DFT results

optB88-vdW//r²SCAN+rVV10 run on clean (111) facet of Pt, MoCl5 adsorbed on a full inhibitor layer of ethanol (bound by EtOH → C2H5O* + ½ H2; 4.2 per nm²), less one molecule per cell,, 1.67 nm² cell (remark: not checked against measurements) finished: energy change on adsorption of the intact molecule (negative if bound) = -1.46 eV
r²SCAN+rVV10 run on amorphous SiO2 with 4.1 OH per nm², benzenethiol adsorbed, 1.45 nm² cell (remark: not checked against measurements; one patch of a glass that a learned potential made; the slab has a lower form) finished: energy change on adsorption of the intact molecule (negative if bound) = -0.94 eV